First-principles data

crystal & space group & system & functional & remark & result \\
\hline
W2Si & I4/mcm & - & DFT-r2SCAN & - & formation energy per atom -0.14 eV per atom \\
Ga1 H5 Mg1 & Pnma, No. 62 & (011) slab & G₀W₀@r2SCAN, with the vacuum from r2SCAN & about 0.5 eV less on a face of like energy & electron affinity χ at the G_0W_0 level 2.35 eV; IP (G0W0, most stable surface) 8.85 eV \\
Ti16Si31P & C2 & - & DFT-r2SCAN & - & formation energy per atom -0.53 eV per atom \\
Hf3ZrN4 & R-3m & - & DFT-r2SCAN & - & G-modulus 164 GPa; modulus of elasticity in tension 412 GPa \\